Task: estimate the DD-PBE0 on HSE06 geometries result for the H-C pair (H_{i}–C_{N}) in hexagonal BN (at the measured lattice, charge -1, spin 1/2, about C3v symmetry, nucleus: H with 1 C at 1.29 Å, part of the defect and with the most spin) (remark: this charge is never the stable one).
Answer: ¹H isotropic hyperfine coupling constant 230 MHz, ¹H dipolar hyperfine coupling T (A∥ = a_iso + 2T) 21.1 MHz and net spin within the atom's Voronoi cell 0.191 electrons